Simulation summary

Formula & Symmetry & System & Method & Remark & Surface energy per unit area [J/m2] \\
\hline
SrSnTeO6(11-20) slab & P312 & 8.0 Å thin film & HISS+SOC & doubtful: it includes the strain energy of another functional's geometry & 1.39 \\
InAl4P3Sb2(11-20) slab & R3m & 6.2 Å thin film & r2SCAN meta-GGA & - & 0.73 \\
Ba2Ag(101) slab & I4/mmm & 11.7 Å thin film & HSE06 hybrid DFT & doubtful: it includes the strain energy of another functional's geometry & 0.50 \\
Ga3Al2PAs4(010) slab & Cm & 8.0 Å thin film & DFT-LDA & doubtful: it includes the strain energy of another functional's geometry & 0.87 \\
CdZn2Te3 & Cmc21 & (100) surface, 13.1 Å film & GGA-PBEsol & - & 0.27 \\
ScHf2Zn9(100) slab & C2/m & 12.5 Å thin film & r²SCAN+SOC & doubtful: it includes the strain energy of another functional's geometry & 1.57 \\
BaRh2In & P63/mmc & (10-10) surface, 8.0 Å film & GGA-PBEsol & - & 1.35 \\
CdSnZnO3(010) slab & P21/m & 6.6 Å thin film & SevenNet-l3i5 (machine-learned potential) & - & 0.42 \\
Mg2In7 & P-31m & (10-11) surface, 8.4 Å film & r2SCAN meta-GGA & - & 0.34 \\
NbIr4Al5(110) slab & P4/mmm & 6.3 Å thin film & r²SCAN+SOC & doubtful: it includes the strain energy of another functional's geometry & 2.17 \\
FeCo4(110) slab & I4/m & 13.2 Å thin film & EAM (force field) & - & 2.22 \\
BaIr2As2(100) slab & I4/mmm & 8.1 Å thin film & BEEF-vdW & doubtful: it includes the strain energy of another functional's geometry & 0.77 \\
Ta5VMo4 & P4/mmm & (110) surface, 4.5 Å film & r²SCAN+SOC & doubtful: it includes the strain energy of another functional's geometry & 2.85 \\
Sc2Zr3N4(10-10) slab & P-3m1 & 11.1 Å thin film & r2SCAN meta-GGA & - & 2.60 \\
LaCo2AsN(100) slab & Cmcm & 7.5 Å thin film & r2SCAN meta-GGA & - & 1.52 \\
Hf2TiN2(001) slab & C2/m & 22.5 Å thin film & r²SCAN+SOC & doubtful: it includes the strain energy of another functional's geometry & 2.46 \\